DFT results

Crystal & Space group & Method & Result \\
\hline
Zr5InGa2 & I4/mcm & r²SCAN & worst-axis resistivity scaling figure of merit ρ$_0$ × λ 28.2 ×10⁻¹⁶ Ω m²; transport spin polarization P$_t$ 45 % \\
Pu$_2$TcAu & No. 123 & r²SCAN & worst-axis resistivity scaling figure of merit ρ$_0$ × λ 18.3 ×10⁻¹⁶ Ω m²; transport spin polarization P$_t$ -27 % \\
BaC$_8$ & No. 191 & r²SCAN & worst-axis resistivity scaling figure of merit ρ$_0$ × λ 88.8 ×10⁻¹⁶ Ω m² \\
NiCu$_2$Ga$_8$ & No. 12 & r²SCAN & worst-axis resistivity scaling figure of merit ρ$_0$ × λ 12.1 ×10⁻¹⁶ Ω m² \\
Mg$_{14}$ZrBi & No. 187 & r²SCAN & worst-axis resistivity scaling figure of merit ρ$_0$ × λ 30.7 ×10⁻¹⁶ Ω m² \\
MgZr$_3$Zn$_2$ & No. 123 & r²SCAN & worst-axis resistivity scaling figure of merit ρ$_0$ × λ 45.9 ×10⁻¹⁶ Ω m² \\
Zr$_3$N & No. 67 & r²SCAN & worst-axis resistivity scaling figure of merit ρ$_0$ × λ 29.3 ×10⁻¹⁶ Ω m² \\
Sc$_3$Ni$_2$Zn$_3$ & No. 189 & r²SCAN & worst-axis resistivity scaling figure of merit ρ$_0$ × λ 20.2 ×10⁻¹⁶ Ω m² \\
calcium monofluoride & No. 129 & r²SCAN+rVV10 & worst-axis resistivity scaling figure of merit ρ$_0$ × λ 577 ×10⁻¹⁶ Ω m² \\
Ba2Al7Si & P-4m2 & r²SCAN & worst-axis resistivity scaling figure of merit ρ$_0$ × λ 143 ×10⁻¹⁶ Ω m² \\
Pt$_2$InSn$_2$ & No. 194 & r²SCAN & worst-axis resistivity scaling figure of merit ρ$_0$ × λ 24.6 ×10⁻¹⁶ Ω m² \\
La$_2$TaRh$_3$Ge$_4$ & No. 115 & r²SCAN & worst-axis resistivity scaling figure of merit ρ$_0$ × λ 32.7 ×10⁻¹⁶ Ω m² \\
PtGa$_2$Al$_6$ & No. 71 & r²SCAN & worst-axis resistivity scaling figure of merit ρ$_0$ × λ 26.8 ×10⁻¹⁶ Ω m² \\
YSc$_5$In$_3$ & No. 193 & r²SCAN & worst-axis resistivity scaling figure of merit ρ$_0$ × λ 31.1 ×10⁻¹⁶ Ω m²; transport spin polarization P$_t$ 39 % \\
HfMn$_2$Pt$_8$ & No. 12 & r²SCAN & worst-axis resistivity scaling figure of merit ρ$_0$ × λ 28.7 ×10⁻¹⁶ Ω m² \\
Ni$_2$Pt$_3$Zn & No. 123 & r²SCAN & worst-axis resistivity scaling figure of merit ρ$_0$ × λ 13.1 ×10⁻¹⁶ Ω m²; transport spin polarization P$_t$ 44 % \\
SrLa$_5$Te$_8$ & No. 82 & r²SCAN+rVV10 & worst-axis resistivity scaling figure of merit ρ$_0$ × λ 53.3 ×10⁻¹⁶ Ω m² \\
ordered Ag$_3$Ga$_{0.5}$Al$_{0.5}$ & No. 123 & r²SCAN & worst-axis resistivity scaling figure of merit ρ$_0$ × λ 9.90 ×10⁻¹⁶ Ω m² \\
MnPd$_7$Sb$_2$As$_2$ & No. 139 & r²SCAN & worst-axis resistivity scaling figure of merit ρ$_0$ × λ 33.3 ×10⁻¹⁶ Ω m²; transport spin polarization P$_t$ -8 % \\
Sr$_2$AlSnTe$_5$ & No. 36 & r²SCAN+rVV10 & worst-axis resistivity scaling figure of merit ρ$_0$ × λ 352 ×10⁻¹⁶ Ω m² \\
Hf$_3$Co$_8$Ni & No. 160 & r²SCAN & worst-axis resistivity scaling figure of merit ρ$_0$ × λ 22.8 ×10⁻¹⁶ Ω m²; transport spin polarization P$_t$ 71 % \\
NiCu3 & Pnma & r²SCAN & worst-axis resistivity scaling figure of merit ρ$_0$ × λ 10.4 ×10⁻¹⁶ Ω m² \\
Zr$_3$FeGe$_2$ & No. 62 & r²SCAN & worst-axis resistivity scaling figure of merit ρ$_0$ × λ 45.4 ×10⁻¹⁶ Ω m² \\
Sc$_2$ZnP & No. 38 & r²SCAN & worst-axis resistivity scaling figure of merit ρ$_0$ × λ 27.4 ×10⁻¹⁶ Ω m² \\
NiPdCuAl & I-4m2 & r²SCAN & worst-axis resistivity scaling figure of merit ρ$_0$ × λ 14.6 ×10⁻¹⁶ Ω m² \\
Ba$_4$Se$_3$Cl & No. 139 & r²SCAN+rVV10 & worst-axis resistivity scaling figure of merit ρ$_0$ × λ 45.5 ×10⁻¹⁶ Ω m² \\
Sc3IrB7 & Cmcm & r²SCAN & worst-axis resistivity scaling figure of merit ρ$_0$ × λ 35.2 ×10⁻¹⁶ Ω m² \\
La$_4$Co$_3$C$_5$ & No. 12 & r²SCAN & worst-axis resistivity scaling figure of merit ρ$_0$ × λ 63.8 ×10⁻¹⁶ Ω m² \\
Zr2NbRu5B2 & P4/mbm & r²SCAN & worst-axis resistivity scaling figure of merit ρ$_0$ × λ 30.0 ×10⁻¹⁶ Ω m² \\
V$_{12}$GaAs$_3$ & No. 47 & r²SCAN & worst-axis resistivity scaling figure of merit ρ$_0$ × λ 15.3 ×10⁻¹⁶ Ω m² \\
Zr$_2$Mn$_3$Al & No. 194 & r²SCAN & worst-axis resistivity scaling figure of merit ρ$_0$ × λ 29.2 ×10⁻¹⁶ Ω m² \\
MnCo5Ge3 & P63/mcm & r²SCAN & worst-axis resistivity scaling figure of merit ρ$_0$ × λ 45.0 ×10⁻¹⁶ Ω m²; transport spin polarization P$_t$ 50 % \\